DFT results

Hf1 Mg3 Ni3 Zr2 (space group Amm2, #38)
functional: r²SCAN+rVV10
volume per atom: 17 Å³ per atom

Hf3Zr3IrSb2 (space group P31m), Mo substituting for Zr, 1 in 9
functional: r²SCAN+rVV10
DOS within ~0.4 eV of E$_F$: 0.633 states/eV per atom

Ga2 Pd1 Sc4 Zn1 (11$\bar{2}$0) (space group R$\bar{3}$m, #166), thickness t = 4.7 Å
functional: SevenNet-0 (machine-learned potential)
surface formation energy: 1.1 J m⁻²

famatinite-type In$_{0.25}$Ga$_{0.75}$N (100), thickness t = 4.6 Å
functional: HISS
ionization potential (IP): 5.7 eV

BaScCuSe3 (space group Cmcm)
functional: r2SCAN
density ρ: 5.523 g/cm³
mean nearest-neighbour distance: 2.616 angstrom
a-axis lattice constant: 4.066 angstrom
b lattice parameter: 13.92 angstrom
length of lattice vector c: 10.26 angstrom
average distance between each Se atom and its closest neighbour: 2.433 angstrom

Ag1 Y3 Zn2 (space group P4/mmm, #123)
functional: HISS
DOS within ~0.2 eV of E$_F$: 0.567 states/eV per atom

Ir2Co (space group C2/m), (001) surface, 12.0 Å film
functional: PBEsol
magnetic moment per atom: 0.5 μB per atom

HfGeO4 (space group I41/a), W substituting for Ge, 1 in 4
functional: HISS
remark: doubtful
calculated widest band gap in the vicinity of the Fermi level: 3.300 eV

Ag1 La1 Mg1 Si2 (100) (space group I$\bar{4}$m2, #119), thickness t = 8.5 Å
functional: HSE06
remark: doubtful: it includes the strain energy of another functional's geometry
surface formation energy: 1.3 J m⁻²

K2 Sn3 Te5 (space group C2/m, #12)
functional: MS0
remark: doubtful: it includes the strain energy of another functional's geometry
formation enthalpy: -0.5 eV atom⁻¹

ordered TiTa$_{0.5}$Nb$_{0.5}$C$_2$ (space group P4mm, #99)
functional: GAM
calculated E$_{gap}$: 0.0 eV

KGaSe2 (space group C2/c), (001) surface, 21.4 Å film
functional: LDA
electron affinity: 3.2 eV

Zr3TiPd12 (space group P-3m1)
functional: PBEsol
incompressibility: 199 GPa

Sr4PSbICl (space group P2/m)
functional: WC
remark: doubtful: it includes the strain energy of another functional's geometry
formation enthalpy: -1.5 eV atom⁻¹

S4 Sn1 Zr1 (space group P2$_1$, #4)
functional: GW (G0W0 from r²SCAN)
calculated E$_{gap}$: 1.5 eV

TaNb4Si3 (space group C2/c), neutral Nb vacancy, 32-atom cell, from the pure elements
functional: SevenNet-l3i5 (machine-learned potential)
E$_{form}$: 2.6 eV